According to a fit to the RPA's screening (on r²SCAN's bands), HgZn(SeCN)4 in I-4 has a range-separation parameter μ of 1.18 Å⁻¹.